Simulation summary

At the MACE-MPA-0 (machine-learned potential) level, tetragonal Ba2Zr2N5 (#123) shows a formation enthalpy of -0.74 eV atom⁻¹. According to LDA, tetragonal Na5CuN2 (#139) has a density of states within about 0.2 eV of the Fermi energy of 0.388 states/eV per atom. According to r²SCAN, trigonal Hf2TiW3C2 (#156) has a formation enthalpy of -0.13 eV atom⁻¹. At the LDA level, alpha-oxygen (#12) (-3% biaxial strain parallel to (100)) shows an average volume per atom of 14.7 Å3/atom. At the HSE06 level, tetragonal Ir4Zn3Si (#139) shows a theoretical energy band gap of 0.00 eV. According to mTASK, monoclinic Ni2AgS4 (#10) (9 GPa) has a density of states within about 0.4 eV of the Fermi energy of 0.311 states/eV per atom. According to PET-OMat-S (machine-learned potential), orthorhombic ordered Ta0.75Nb0.25 (#63) has an average volume per atom of 18.3 Å3/atom. According to r²SCAN, orthorhombic Zr4C2NO (#65) has an a-axis lattice constant of 6.593 Å, a lattice parameter b of 9.282 Å, a unit cell dimension c of 3.284 Å, a calculated density of 6.922 g/cm3 and a mean nearest-neighbour distance of 2.297 Å. At the r²SCAN level, HgGa4As4S (R3m) (+2.4% biaxial strain in the (10-10) plane, other dimensions held) shows a strain energy Es of 13.34 meV atom⁻¹ and a ⟨σ∥⟩ (tension positive) of 3.723 GPa. At the r²SCAN level, hexagonal MoPt3 (#194) shows a density of states within about 0.2 eV of the Fermi energy of 0.677 states/eV per atom. At the LDA level, tetragonal strontium molybdate(VI) shows a CBM effective mass of 2.19 m_e. According to MACE-MPA-0 (machine-learned potential), cubic Sr3NiO4 (#221) (remark: not the ground state) has an average volume per atom of 15.9 Å3/atom. According to AM05, monoclinic Ga2SSe2 (#12) (same cell size and shape as Sc2SSe2) has a theoretical energy band gap of 0.37 eV. At the r²SCAN level, orthorhombic germanium(IV) selenide (#43) (-2.4% biaxial strain parallel to (100)) shows a strain energy Es of 4.159 meV atom⁻¹ and a ⟨σ∥⟩ (tension positive) of -0.889 GPa. According to GGA-PBEsol, hexagonal CeZnIn (#194) has an a-axis lattice constant of 4.765 Å, a unit cell dimension c of 6.850 Å, a calculated density of 7.898 g/cm3, a mean nearest-neighbour distance of 2.914 Å, a shortest Ce–X distance (X in the first shell) of 3.241 Å and a maximum distance from Ce to its first-shell neighbors of 3.425 Å. At the SCAN+rVV10 level, monoclinic In2AlP3 (#12) (+2.25% biaxial strain parallel to (001)) shows a theoretical energy band gap of 0.00 eV.